| Formula | Space group | experiment | Functional | Result |
|---|---|---|---|---|
| Sr2Mg16In | R3m | - | r2SCAN | volumetric mass density 2.33 g cm⁻³; decomposition energy ΔE_d (compound minus competing phases) 12 meV per atom; cohesive energy of the solid 1.84 eV per atom; density of states at the Fermi level 0.42 per eV per atom |
| zavaritskite (bismuth oxyfluoride) | - | density = 9.21 g/cm³ (zavaritskite, calculated from X-ray cell) | r2SCAN+rVV10 | volumetric mass density 9.45 g cm⁻³; decomposition energy ΔE_d (compound minus competing phases) -33 meV per atom; cohesive energy of the solid 4.11 eV per atom |
| CaHfPt₂ | Fm3̄m | - | r2SCAN | volumetric mass density 13.28 g cm⁻³; decomposition energy ΔE_d (compound minus competing phases) 173 meV per atom; cohesive energy of the solid 5.88 eV per atom; density of states at the Fermi level 0.50 per eV per atom |
| RbMoSbO₆ | Ima2 | - | r2SCAN | volumetric mass density 4.81 g cm⁻³; decomposition energy ΔE_d (compound minus competing phases) -22 meV per atom; cohesive energy of the solid 4.85 eV per atom |
| KNa2BaFeTi3Si4O18 | P1 | - | r2SCAN+U | volumetric mass density 3.59 g cm⁻³; decomposition energy ΔE_d (compound minus competing phases) 9 meV per atom |
| Cu₄HfTe₄ | P4̄3m | - | r2SCAN+rVV10 | volumetric mass density 7.13 g cm⁻³; decomposition energy ΔE_d (compound minus competing phases) 70 meV per atom; cohesive energy of the solid 4.00 eV per atom |
| In₃SbSe₆ | C2/m | - | r2SCAN+rVV10 | volumetric mass density 5.60 g cm⁻³; decomposition energy ΔE_d (compound minus competing phases) 37 meV per atom; cohesive energy of the solid 3.24 eV per atom |
| Hf₂TiO₆ | C2/c | - | r2SCAN | volumetric mass density 8.15 g cm⁻³; decomposition energy ΔE_d (compound minus competing phases) 46 meV per atom; cohesive energy of the solid 7.43 eV per atom |
| NaBa₆ | P1̄ | - | r2SCAN | volumetric mass density 3.16 g cm⁻³; decomposition energy ΔE_d (compound minus competing phases) 20 meV per atom; cohesive energy of the solid 1.90 eV per atom; density of states at the Fermi level 0.82 per eV per atom |
| Cu₂CdSiTe₂Se₂ | Fmm2 | - | r2SCAN+rVV10 | volumetric mass density 5.71 g cm⁻³; decomposition energy ΔE_d (compound minus competing phases) 32 meV per atom; cohesive energy of the solid 3.41 eV per atom |
| Ba₂ZnS₃ | Pnma | density = 4.5 g/cm³ (orthorhombic, experimental) | r2SCAN | volumetric mass density 4.49 g cm⁻³; decomposition energy ΔE_d (compound minus competing phases) -16 meV per atom; cohesive energy of the solid 4.36 eV per atom |
| SrPdCu | Pnma | - | r2SCAN | volumetric mass density 6.73 g cm⁻³; decomposition energy ΔE_d (compound minus competing phases) 67 meV per atom; density of states at the Fermi level 0.35 per eV per atom |
| PbY₂Te₄ | C2/m | - | r2SCAN+rVV10 | volumetric mass density 5.91 g cm⁻³; decomposition energy ΔE_d (compound minus competing phases) 41 meV per atom; cohesive energy of the solid 4.42 eV per atom |
| Ca₅MnO₆ | C2/m | - | r2SCAN+U | volumetric mass density 3.66 g cm⁻³; decomposition energy ΔE_d (compound minus competing phases) 16 meV per atom |
| Sr₂Y₂O₅ | Pbam | - | r2SCAN | volumetric mass density 4.79 g cm⁻³; decomposition energy ΔE_d (compound minus competing phases) 115 meV per atom; cohesive energy of the solid 6.26 eV per atom |
| Mo₂Te₃Se | P3m1 | - | r2SCAN+rVV10 | volumetric mass density 7.44 g cm⁻³; decomposition energy ΔE_d (compound minus competing phases) 21 meV per atom; cohesive energy of the solid 4.10 eV per atom |